DFT results

[DFT (r2SCAN)] calcium hexafluoroplumbate (CaPbF6) [Fm-3m, no. 225]: bulk modulus B_0 = 57 GPa